Calculated properties

Calculations on In(001) on top of TaAs(001), fit 2 with r2SCAN+rVV10 yield a shortest distance across of 2.90 Å and a contact potential of -0.234 eV.